a free-standing (010) film of 4 cation layers cut from polar orthorhombic (Pca21) HfO2, polar axis c, with 2 H2O taken up on each face per 26 Å² cell by r2SCAN+rVV10 (remark: not checked against measurements; the bare film is only metastable; sensitive to the arrangement of H) → change in ionisation energy from the bare film (from the bulk band edge, mean of both faces) -0.59 eV
free-standing (100) slab of polar orthorhombic (Pca21) Hf0.5Zr0.5O2 with 6 cation layers, polar axis c, Hf and Zr in alternate planes, with 4 H2O taken up on each face per 26 Å² cell by r2SCAN+rVV10 (remark: not checked against measurements; the bare film is only metastable; some molecules are loosely bound and turn easily; sensitive to the arrangement of H) → change in ionisation energy from the bare film (from the bulk band edge, mean of both faces) -2.21 eV
isolated TiO2(100) slab of 8 cation layers cleaved from bulk anatase (I41/amd), 2×1 cell, with 4 NH3 taken up on each face per 72 Å² cell by one-shot HSE06 on r2SCAN+rVV10 orbitals and geometries (remark: not checked against measurements; sensitive to the arrangement of H) → change in ionisation energy from the bare film (from the bulk band edge, mean of both faces) -2.53 eV